Task: estimate the DFT-r2SCAN result for P at a vacancy trap on the W sublattice of tungsten monocarbide [P-6m2, No. 187] (P coordinated by 3 C and 1 W, vacancy formation energy included, P from PH3 releasing H2, removed W referenced to elemental W) (remark: not checked against measurements).
Answer: solution energy (without zero-point energy) 5.71 eV and solution energy (with zero-point energy) 5.52 eV

Task: estimate the rev-vdW-DF2 result for the reaction Me-amd* → CH3CNCH3* + CH3N* on Al-terminated Ni2Al3(10-11) (Me-amd: N,N'-dimethylacetamidinate).
Answer: N-C distance in the transition state (breaking bond) 1.96 Å, magnitude of the transition state's imaginary frequency (rigid slab) 298 cm-1, net Bader charge on the adsorbate in the transition state -2.37 e and zero-point correction to the forward barrier -0.11 eV

Q: What does LAK on r2SCAN+rVV10 geometries give for MoS2 (2H polytype, P63/mmc) containing 5.8×10²⁰ V atoms per cm³ on 3.12% of its Mo lattice sites (layered bulk, periodic dopants (q = 0), undoped r2SCAN+rVV10 cell, w/o SOC) (remark: not checked against measurements)?
A: The band velocity relative to the undoped band's (corrected for the array's band folding, at the Fermi surface) is 0.98, the spectral weight kept by the unfolded band (at the Fermi surface) is 83 %, the share of the band on V (at the Fermi surface) is 8.6 % and the share of the band on the replaced atom before doping (at the Fermi surface) is 2.1 %.

Q: What does RPBE//rev-vdW-DF2 give for the reaction Al(CH3)2Cl* → Al(CH3)Cl* + CH3* on Al/Ni-terminated NiAl(110) precovered with 3.0 (EtCp) per nm² (simulation cell of 1.64 nm² in the surface plane) (remark: it binds differently on the clean surface; the clean surface's cell may differ in width)?
A: The energy of the transition state less that on the clean surface, both relative to the gas is 1.62 eV.

Task: estimate the DFT-r2SCAN result for Bi_Si in sinoite (disilicon dinitride oxide) (ground-state structure at each charge state q) (remark: not checked against measurements).
Answer: transition level above valence band (+1/0) 1.15 eV, pressure coefficient of the transition level's height above the valence band (+1/0) 32 meV/GPa and pressure coefficient of the transition level's depth below the conduction band (+1/0) 34 meV/GPa

Q: What does HISS give for a regular As-As bond with added NH near the interface of Al2O3 on As-terminated In0.5Ga0.5As(001) (1.2 Å into the In0.5Ga0.5As from interface 1, the upper As-terminated (001) face of In0.5Ga0.5As against Al2O3) (remark: one site in one model; a lower structure may be missing; the passivant doesn't stay bonded at the defect; includes a wider rearrangement of the stack; not checked against measurements)?
A: The binding energy (positive if bound) relative to a free NH radical (charge +2 before and after) is 3.32 eV.

Task: estimate the r2SCAN+rVV10 on rescaled r2SCAN geometries result for Ar trapped at a vacancy of Ta in TaN [P-6m2] (Ar next to 6 N and 8 Ta) (remark: not checked against measurements; the small cell strains the interstitial, raising its energy; a lower, broken-up form of the interstitial isn't counted).
Answer: binding energy of interstitial Ar to the vacancy (positive if they attract, without zero-point energy) 10.37 eV and binding energy of interstitial Ar to the vacancy (positive if they attract, with zero-point energy from r2SCAN) 10.39 eV

Task: estimate the DFT-PBEsol result for the band of the bend of CH bonded to two C and W (mixed with the C-C stretch of CH bonded to two C and W; the 4th highest in wavenumber of 7 such; 2 modes per cell) at the reacting site after the step aniline → NHPh* + H* (aniline dissociates at a bond to H) on bare tungsten (110) substrate (lateral cell size 1.1 nm²) (remark: not checked against measurements; the product may have lower forms).
Answer: infrared intensity (per cell, field normal to the surface) 0.3 km/mol

Q: What does ωB97M-V//ωB97X-D3(BJ) give for the gas-phase dissociative electron attachment e⁻ + SbCl3(NHMe2) → SbCl2(NHMe2)⁻ + Cl (remark: not checked against measurements)?
A: The thermochemical threshold energy at 0 K is 1.57 eV.

Task: estimate the harmonic transition-state theory on r2SCAN+rVV10//rev-vdW-DF2 result for the reaction Ir(acac)(CO)2* → Ir(acac)(CO)* + CO* on Ir(111) precovered with 5.0 C2H5 per nm² (1.61 nm² cell, acac: acetylacetonate) (remark: the same calculation in rev-vdW-DF2 missed its lab check on clean surfaces' barriers; may be too fast, as any rise to the separated fragments isn't counted).
Answer: log10 of the forward rate constant in s⁻¹ (200 °C) 10.9, log10 of the forward rate constant in s⁻¹ (300 °C) 11.3, log10 of the forward rate constant in s⁻¹ (400 °C) 11.5 and log10 of the reaction probability per collision from the gas (300 °C, if the layer doesn't block it) 0.0

Task: estimate the rev-vdW-DF2 result for TiCl4 adsorbed on Al-terminated γ-TiAl(110) precovered with 6.6 C2H5 per nm² (1.37 nm² cell) (remark: the surface itself rearranges; the program warned about an electronic state; an adsorbed state may be short-lived; may include a further rebuilding of the surface).
Answer: net Bader charge on the adsorbate -0.21 e, work function change on adsorption 0.64 eV and highest harmonic wavenumber of the adsorbate 480 cm-1

Q: What does RPBE at r2SCAN's lattice give for the (Si_C–C_i) defect complex in cubic diamond (carbon) (charge +1, C1 but nearly Cs symmetry, local vibrational mode: the 2nd highest of 3)?
A: The harmonic wavenumber is 1621 cm-1.

Q: What does ωB97M-V/SMD//B3LYP-D4 give for the aqueous YCl2(H2O)-OY(OH)2(H2O) + H2O2 reaction (Y–O cleaved, etchant O–O bond preserved, Y2O3 cluster model) (plus 3 explicit H2O, etchant conc. 1 M, route beginning with attachment of the incoming group to the metal) (remark: this method missed its lab check; the metal has fewer neighbors than in many solids, so may react far more easily than its film; the metal may hold too few waters; ωB97M-V's barriers on metals are below measured ones; forms with a further bridge, which can be much lower, were left out)?
A: The gas-phase electronic part of the Gibbs energy barrier at 25 °C is 55.6 kJ/mol, the continuum solvation part of the Gibbs energy barrier at 25 °C is -9.8 kJ/mol, the zero-point part of the Gibbs energy barrier at 25 °C is -5.0 kJ/mol, the thermal enthalpy part of the Gibbs energy barrier at 25 °C is -6.6 kJ/mol and the entropic (-TΔS) part of the Gibbs energy barrier at 25 °C is 15.6 kJ/mol.

Task: estimate the rev-vdW-DF2 result for the band of the symmetric C-H stretch of CH2 bonded to C and Ru (2 modes per cell) at the reacting site after the step Ru(dmbd)(CO)3 → Ru(dmbd)(CO)2* + CO (dmbd = 2,3-dimethylbutadiene) on hydroxylated α-Al2O3(0001), with 15.3 bridging OH per nm² (1.4 nm² cell) (remark: not checked against measurements; the product may have lower forms).
Answer: infrared intensity (per cell, field normal to the surface) 1.8 km/mol

Task: estimate the HSE06 on r2SCAN geometries result for an In atom (with a share of the trapped electrons; neighbours O at 2.11, 2.17, 2.21 and 2.54 Å; nearest metal Zn at 2.73 Å; 1.75 Å from the defect) at an O vacancy with one H 3.2 Å away (charge -1; as H on metal; the missing O was bonded to 3 In and 1 Ga; the metals nearest to the vacant site are Zn at 1.4 Å, In at 1.8 Å, In at 2.3 Å, Ga at 3.0 Å and Ga at 3.5 Å) in low-density amorphous structure of InGaZnO4 at 5.53 grams per cubic centimetre (remark: such values missed their lab check, which had only other elements; a learned potential made the glass; metals trap two of the electrons, and in HSE06 such forms are almost never as stable as charge +1; includes a lasting rearrangement of the glass).
Answer: quadrupole coupling C_Q of ¹¹⁵In -306 MHz and field-gradient asymmetry η 0.31

Task: estimate the DFT-HSE06 result for the (N_O–V_O) defect complex in β-gallia (at O sites with 4 Ga neighbors (average 2.01 Å) and 3 Ga neighbors (average 1.87 Å), spin moment 1 μB in the +2 charge state and 0 μB in the +1 charge state, with the +1 charge state in a metastable structure).
Answer: mass-weighted displacement ΔQ between the charge states (+2/+1) 2.17 amu^½ Å and largest displacement of an atom between the charge states (+2/+1) 0.20 Å